DFT results

Cs2ThI4Br2 (I4/mmm, No. 139) by BEEF-vdW (remark: doubtful: the cell and its end members may not have kept one structure) -> ΔE_mix vs. Fm-3m Cs2ThI6 and Fm-3m Cs2ThBr6 1.226 meV/atom
Cs2ThI2Br4 (I4/mmm, No. 139) by PET-OMat-S (machine-learned potential) (remark: doubtful: the cell and its end members may not have kept one structure) -> ΔE_mix vs. Fm-3m Cs2ThI6 and Fm-3m Cs2ThBr6 0.894 meV/atom